## Li$_4$NpO$_5$ [I4/m, #87]
DFT (r2SCAN) results
√⟨u²⟩ per Cartesian component for Li at 0 K: 0.091 angstrom
√⟨u²⟩ per Cartesian component for Np at 0 K: 0.025 angstrom
√⟨u²⟩ per Cartesian component for O at 0 K: 0.059 angstrom

## KBS$_2$ [R-3c, #167]
DFT (r2SCAN) results
√⟨u²⟩ per Cartesian component for K at 0 K: 0.071 angstrom
√⟨u²⟩ per Cartesian component for B at 0 K: 0.067 angstrom
√⟨u²⟩ per Cartesian component for S at 0 K: 0.067 angstrom

## Y$_5$Mo$_2$O$_{12}$ [Pmn2$_1$, #31]
r2SCAN+U results
√⟨u²⟩ per Cartesian component for Y at 0 K: 0.035 angstrom
√⟨u²⟩ per Cartesian component for Mo at 0 K: 0.032 angstrom
√⟨u²⟩ per Cartesian component for O at 0 K: 0.055 angstrom

## BiSF [Pnma, #62]
r2SCAN+rVV10 results
√⟨u²⟩ per Cartesian component for Bi at 0 K: 0.037 angstrom
√⟨u²⟩ per Cartesian component for S at 0 K: 0.051 angstrom
√⟨u²⟩ per Cartesian component for F at 0 K: 0.068 angstrom

## PbFeP$_2$O$_7$ [P2$_1$/c, #14]
r2SCAN+U results
√⟨u²⟩ per Cartesian component for Pb at 0 K: 0.037 angstrom
√⟨u²⟩ per Cartesian component for Fe at 0 K: 0.044 angstrom
√⟨u²⟩ per Cartesian component for P at 0 K: 0.041 angstrom
√⟨u²⟩ per Cartesian component for O at 0 K: 0.061 angstrom

## SrLaFeSnO$_6$ [Pc, #7]
r2SCAN+U results
√⟨u²⟩ per Cartesian component for Sr at 0 K: 0.040 angstrom
√⟨u²⟩ per Cartesian component for La at 0 K: 0.034 angstrom
√⟨u²⟩ per Cartesian component for Fe at 0 K: 0.038 angstrom
√⟨u²⟩ per Cartesian component for Sn at 0 K: 0.029 angstrom
√⟨u²⟩ per Cartesian component for O at 0 K: 0.058 angstrom

## ordered Sr$_{0.75}$Ca$_{0.25}$Se [Cmmm, #65]
r2SCAN+rVV10 results
√⟨u²⟩ per Cartesian component for Sr at 0 K: 0.043 angstrom
√⟨u²⟩ per Cartesian component for Ca at 0 K: 0.054 angstrom
√⟨u²⟩ per Cartesian component for Se at 0 K: 0.044 angstrom

## Ta$_4$N$_5$ [I4/m, #87]
DFT (r2SCAN) results
√⟨u²⟩ per Cartesian component for Ta at 0 K: 0.027 angstrom
√⟨u²⟩ per Cartesian component for N at 0 K: 0.049 angstrom

## ordered Cd$_{0.25}$Zn$_{0.75}$O [P3m1, #156]
DFT (r2SCAN) results
√⟨u²⟩ per Cartesian component for Cd at 0 K: 0.044 angstrom
√⟨u²⟩ per Cartesian component for Zn at 0 K: 0.044 angstrom
√⟨u²⟩ per Cartesian component for O at 0 K: 0.056 angstrom

## BaSr$_2$Bi$_2$ [P-3m1, #164]
r2SCAN+rVV10 results
√⟨u²⟩ per Cartesian component for Ba at 0 K: 0.045 angstrom
√⟨u²⟩ per Cartesian component for Sr at 0 K: 0.048 angstrom
√⟨u²⟩ per Cartesian component for Bi at 0 K: 0.039 angstrom

## Cd$_5$ZnO$_6$ [C2/m, #12]
DFT (r2SCAN) results
√⟨u²⟩ per Cartesian component for Cd at 0 K: 0.036 angstrom
√⟨u²⟩ per Cartesian component for Zn at 0 K: 0.045 angstrom
√⟨u²⟩ per Cartesian component for O at 0 K: 0.062 angstrom

## K$_2$LiInAs$_2$ [Cmce, #64]
r2SCAN+rVV10 results
√⟨u²⟩ per Cartesian component for K at 0 K: 0.064 angstrom
√⟨u²⟩ per Cartesian component for Li at 0 K: 0.095 angstrom
√⟨u²⟩ per Cartesian component for In at 0 K: 0.040 angstrom
√⟨u²⟩ per Cartesian component for As at 0 K: 0.045 angstrom

## Nb2Co2GaBi [I-42d]
DFT (r2SCAN) results
√⟨u²⟩ per Cartesian component for Nb at 0 K: 0.033 angstrom
√⟨u²⟩ per Cartesian component for Co at 0 K: 0.037 angstrom
√⟨u²⟩ per Cartesian component for Ga at 0 K: 0.039 angstrom
√⟨u²⟩ per Cartesian component for Bi at 0 K: 0.028 angstrom

## beta-Sr$_2$SiO$_4$
DFT (r2SCAN) results
√⟨u²⟩ per Cartesian component for Sr at 0 K: 0.041 angstrom
√⟨u²⟩ per Cartesian component for Si at 0 K: 0.041 angstrom
√⟨u²⟩ per Cartesian component for O at 0 K: 0.061 angstrom

## Fe(H$_2$PO$_4$)$_2$·2H$_2$O [P2$_1$/c, #14]
r2SCAN+U+rVV10 results
√⟨u²⟩ per Cartesian component for Fe at 0 K: 0.045 angstrom
√⟨u²⟩ per Cartesian component for H at 0 K: 0.130 angstrom
√⟨u²⟩ per Cartesian component for P at 0 K: 0.046 angstrom
√⟨u²⟩ per Cartesian component for O at 0 K: 0.067 angstrom

## Mg$_6$PdO$_8$ [Fm-3m, #225]
DFT (r2SCAN) results
√⟨u²⟩ per Cartesian component for Mg at 0 K: 0.048 angstrom
√⟨u²⟩ per Cartesian component for Pd at 0 K: 0.028 angstrom
√⟨u²⟩ per Cartesian component for O at 0 K: 0.051 angstrom